Simulation summary

Compound & Case & Functional & Remark & Result \\
\hline
bare Ru(0001) & reaction RuCpEt(CO)2 → Ru(C5H5)Et(CO)* + CO* (RuCpEt(CO)2 = dicarbonyl(cyclopentadienyl)(ethyl)ruthenium) at a full inhibitor layer of (dimethylamino)trimethylsilane (bound by SiMe3(NMe2) → SiC5H14N* + ½ H2; 1.9 per nm²), less one molecule per cell,, 1.57 nm² cell, gas at 10 Pa & transition-state theory on optB88-vdW//r²SCAN+rVV10 & not checked against measurements; with estimated vibrations & Arrhenius parameter E_a for the rate constant from the adsorbed state at 250 °C 0.52 eV; lg(k/s⁻¹) for the reaction starting from the adsorbed state, 250 °C 8.0; log10(k_rev/s⁻¹) at 250 °C 6.3; lg(r_f / s⁻¹) per site, reverse reaction excluded, T = 250 °C 4.2 \\
amorphous SiO2 with 4.1×10¹⁴ OH/cm² & reaction O-[C3H9Si]* + TaCl5 → O-TaCl4* + [C3H9Si]Cl at a full inhibitor layer of (dimethylamino)trimethylsilane (bound by SiMe3(NMe2) + H* → SiC3H9* + C2H7N; 2.8 per nm²), at a gas pressure of 10 Pa, in a 1.45 nm² simulation cell & transition-state theory on HSE06-D3(BJ)//r²SCAN+rVV10 & not checked against measurements; an unconfirmed saddle; one patch of a glass that a learned potential made; the slab has a lower form; with estimated vibrations & Arrhenius parameter E_a for the rate constant from the adsorbed state at 400 °C 1.62 eV; lg(k/s⁻¹) for the reaction starting from the adsorbed state, 400 °C 2.3; log10(k_rev/s⁻¹) at 400 °C 3.8; log10 of the reactive uptake coefficient at 400 °C -10.3 \\